{"formula": "(100) Y(SeO3)F surface", "sg": "No. 11", "case": "F-terminated, with Se beneath, from the bulk band edges", "xc": "HSE06", "electron affinity [eV]": 2.62}
{"formula": "(10-1) Sb3AsSe6 surface", "sg": "No. 11", "case": "Se-terminated, with Sb beneath, from the bulk band edges", "xc": "r2SCAN+rVV10", "electron affinity [eV]": 4.88}
{"formula": "(110) AgGaTeSe surface", "sg": "No. 9", "case": "Ag-terminated, with Te beneath, from the bulk band edges", "xc": "r2SCAN+rVV10", "electron affinity [eV]": 4.46}
{"formula": "(001) RuGa3 surface", "sg": "No. 136", "case": "Ga-terminated, with Ga beneath, from the bulk band edges", "xc": "r2SCAN", "electron affinity [eV]": 3.63}
{"formula": "(10-1) Li3NbO4 surface", "sg": "No. 13", "case": "Li3NbO4-terminated, with Li3NbO4 beneath, from the bulk band edges", "xc": "HSE06", "electron affinity [eV]": 2.17}
{"formula": "(111) SrW2O6 surface", "sg": "No. 12", "case": "terminated by 2 O, with W beneath, from the bulk band edges", "xc": "HSE06", "electron affinity [eV]": 3.08}
{"formula": "(10-10) MgHgS2 surface", "sg": "No. 156", "case": "terminated by half a plane of MgS, with HgS beneath, from the bulk band edges", "xc": "r2SCAN", "electron affinity [eV]": 4.74}
{"formula": "(001) Cu2AuPS4 surface", "sg": "No. 121", "case": "terminated by half a plane of Cu, with 2 S beneath, from the bulk band edges", "xc": "r2SCAN", "electron affinity [eV]": 3.72}